The (Va_Si–F_C) defect complex in 4H-SiC (4H polytype, charge 0, C1 but nearly Cs symmetry) was studied in HSE06 at r2SCAN's lattice, where its mean F–Si distance (defect F to 2 Si neighbours) equals 1.913 Å.